{"formula": "pristine monoclinic ZrO2(-111)", "case": "surface O atom (bonded to 2 Zr, and to Zn of the adsorbate; level with the adsorbate-free surface's top heavy atom) beside intact adsorbed ZnEt2, adsorption density 0.75 nm⁻²", "xc": "r2SCAN+rVV10", "length of the shortest oxygen–zirconium bond [angstrom]": 2.00, "d_max(O–Zr) [angstrom]": 2.07, "distance from surface O to the bonded Zn atom of the adsorbate [angstrom]": 2.09}